Simulation summary

Calculations on Si at an interstitial site (Si_{i}) in AlN (aluminum nitride) (charge +2) with DFT-r2SCAN (remark: rough, as a distortion around the defect is nearly unstable) yield an on-site force constant of Si (softest direction) of 29.6 eV/Å², an on-site force constant of Si (intermediate direction) of 29.6 eV/Å² and an on-site force constant of Si (stiffest direction) of 32.0 eV/Å².
With DFT-r2SCAN, we obtain for a Si atom occupying an Al lattice site (Si_{Al}) in alpha-alumina (charge +1) an on-site force constant of Si (softest direction) of 27.0 eV/Å², an on-site force constant of Si (intermediate direction) of 29.6 eV/Å² and an on-site force constant of Si (stiffest direction) of 29.6 eV/Å².